Simulation summary

Compound & System & Functional & Remark & Initial-state chemical shift of the In 1s binding energy from its mean in the defect-free film [eV] & ΔE$_{B}$(In 1s, initial state) with respect to the same site in the defect-free cell [eV] \\
\hline
amorphous In-Ga-Zn oxide (In:Ga:Zn = 1:4:1) & In atom (with a share of the trapped electrons; neighbours O at 2.22, 2.31, 2.32 and 2.45 Å; nearest metal In at 2.84 Å; 3.53 Å from the defect) at interstitial H (charge -1; as a hydroxyl; nearest metals Zn at 2.7 Å, In at 2.7 Å, In at 3.1 Å, Zn at 3.2 Å and Ga at 3.3 Å) & r2SCAN meta-GGA & not checked against measurements; a learned potential made the glass; metals trap two of the electrons, and in HSE06 such forms are almost never as stable as charge +1; without the cell's charged background, about 0.2 eV higher per unit of positive charge; with the core hole its sign may differ & 0.46 & 0.03 \\